Computed values

At the DFT (PBEsol) level, a (110) slab of NiPtW in I4mm (t$_{film}$ = 9.6 Å) shows a density of states within about 0.2 eV of the Fermi energy of 0.938 states/eV per atom.
At the hybrid DFT (HSE06) level, NiFe$_{2}$Mn in R$\bar{3}$m shows a calculated energy band gap of 0.00 eV.
According to DFT (r2SCAN), a (10$\bar{1}$1) slab of Pd$_{3}$Co$_{2}$ in R$\bar{3}$m (t$_{film}$ = 6.9 Å) has a magnetization M of 1.00 μB/atom.
According to hybrid DFT (HSE06), a (10$\bar{1}$0) slab of GaPdMg in P$\bar{6}$2m (t$_{film}$ = 14.9 Å) has a WF of 4.22 eV.